Simulation summary

r²SCAN+D3(BJ)-ATM run on MgZr3C2 (No. 194), neutral Ar_i, 36-atom cell, from the pure elements finished: defect formation energy = 3.38 eV